1. indium gallium zinc oxide (InGaZnO4), O recoil, layered, Ga/Zn-ordered structure, axes b < a < c, bonded to 2 Ga and 2 Zn, 182-atom cell at 0 K, kicked along [0.08 1 0.03], 40° from pointing at a bonded neighbour, on a line that passes 0.6 Å from the O atom 3.2 Å ahead, one trajectory after a recoil of 17.2 eV: r²SCAN molecular dynamics (remark: may be off, as a trajectory didn't conserve energy well) time at which the potential energy reaches its maximum 104.4 fs, displacement of the primary knock-on atom from its lattice site at maximum potential energy 2.39 angstrom, d_min(Ga–Ga) reached in the cell 2.82 angstrom, d_min(Ga–In) reached in the cell 3.20 angstrom, d_min(Ga–O) reached in the cell 1.45 angstrom, d_min(Ga–Zn) reached in the cell 2.34 angstrom
2. BN (F-43m), recoiling B atom, bonded to 4 N, 184-atom cell at 0 K, kicked along [0.27 -0.77 1], 48° from pointing at a bonded neighbour, on a line that passes 0.6 Å from the B atom 2.5 Å ahead, one trajectory after a recoil of 117 eV: r²SCAN molecular dynamics time at which the potential energy reaches its maximum 34.4 fs, displacement of the primary knock-on atom from its lattice site at maximum potential energy 6.90 angstrom, d_min(B–B) reached in the cell 0.93 angstrom, d_min(B–N) reached in the cell 0.87 angstrom, d_min(N–N) reached in the cell 1.57 angstrom